DFT results

* Zr4CN3 (Pm-3m): rev-vdW-DF2 energy of mixing from ZrN and ZrC in the Fm-3m structure -27.50 meV/atom